Computed values

[BLYP+D3(BJ)] Mg2GeSiN4 [I-4] (remark: doubtful: it includes the strain energy of another functional's geometry): ΔH_f = -1.20 eV atom⁻¹
[OFR2] HfSiO4 [I41/amd], -1% biaxial strain in the (100) plane: energy difference ΔE with respect to the unstrained lattice = 4.116 meV atom⁻¹, average in-plane stress (tensile positive) = -5.961 GPa